First-principles data

Crystal & Space group & System & Method & Remark & Formation energy [eV] \\
\hline
Ca$_{2}$PdIn & P4/mmm & neutral Ca on the Pd site, 32-atom cell, from the pure elements & GGA-PBEsol & - & 1.99 \\
CsMnTe2 & P-1 & neutral Te vacancy (3-fold site), 32-atom cell, from the pure elements & r2SCAN+rVV10 & doubtful: it includes the strain energy of another functional's geometry & 1.16 \\
Hf$_{2}$Nb$_{2}$CN$_{3}$ & P2/m & neutral C monovacancy, 32-atom cell, from the pure elements & PET-OMAD-S (machine-learned potential) & - & 1.18 \\
Hf$_{2}$TiNi$_{4}$Ge$_{4}$ & Immm & neutral Ni on the Ge site (9-fold site), 33-atom cell, from the pure elements & r2SCAN+rVV10 & - & 1.99 \\
ScIn$_{5}$N$_{6}$ & P3m1 & neutral In monovacancy (site 5 of 5), 36-atom cell, from the pure elements & WC & doubtful: it includes the strain energy of another functional's geometry & 6.63 \\
MgRhSi2 & Cmcm & neutral N interstitial, 32-atom cell, from the pure elements & GGA-PBEsol & - & -0.25 \\
Ni4Cu3Al & Pmm2 & neutral Cu vacancy (site 3 of 3), 32-atom cell, from the pure elements & mBEEF & doubtful: it includes the strain energy of another functional's geometry & 1.35 \\
Tl$_{2}$O & R-3m & neutral interstitial Cu atom, 24-atom cell, O-rich & HSE06 & doubtful: it includes the strain energy of another functional's geometry & 1.14 \\